Computed values

LiHBrCl (Cm) / HSE06 hybrid DFT / computed band gap: 6.3 eV
SnAs$_4$Te$_7$ (P$\bar{3}$m1) / GW (G0W0 from HSE06) / computed band gap: 0.5 eV
Ca$_5$Ga$_2$As$_6$ (Pbam) / HSE06 hybrid DFT / computed band gap: 0.7 eV
Sr$_2$ScNpO$_6$ (P2$_1$/c) / HSE06 hybrid DFT / computed band gap: 3.0 eV
CsC$_2$O$_2$ (C2/m) / r2SCAN meta-GGA / computed band gap: 3.1 eV
HgAl2Se4 (Fd-3m) / r2SCAN meta-GGA / computed band gap: 0.9 eV
SrZn(OH)$_4$·H$_2$O (P$\bar{1}$) / HSE06 hybrid DFT / computed band gap: 5.5 eV
Fe3VSe4 (P-4) / HSE06 hybrid DFT / computed band gap: 1.6 eV
K$_2$Pd$_3$PtSe$_6$ (R$\bar{3}$m) / HSE06 hybrid DFT / computed band gap: 1.7 eV
RePO$_5$ (C2/c) / HSE06 hybrid DFT / computed band gap: 1.1 eV
C$_{14}$H$_{26}$CoO$_{20}$S$_2$ (P$\bar{1}$) / r2SCAN+U+rVV10 / computed band gap: 2.8 eV
K$_2$HgUI$_6$ (R3) / HSE06 hybrid DFT / computed band gap: 1.9 eV